Crystal; Space group; Case; Method; Result
CuMnTe2; P-4m2, no. 115; point defect Cd_Mn, 25% Cd-doped; PBEsol; "density of states within about 0.4 eV of the Fermi energy 0.478 states/eV per atom; spin polarization near EF 49.92 %; maximum local spin moment 3.978 Bohr magnetons"
Sc4Ag2CuAl; R-3m, no. 166; point defect Mg_Ag, substituted fraction x = 1/8; r²SCAN; density of states within about 0.4 eV of the Fermi energy 0.754 states/eV per atom
In3Ga2Te5; C2/m, no. 12; point defect Sb_In (site 1 of 2), 11.1% Sb-doped; mBEEF; density of states within about 0.4 eV of the Fermi energy 0.406 states/eV per atom
La2PdZnAs2O2; P-4m2; Se substituting for As, 1 in 8; r²SCAN; density of states within about 0.4 eV of the Fermi energy 0.308 states/eV per atom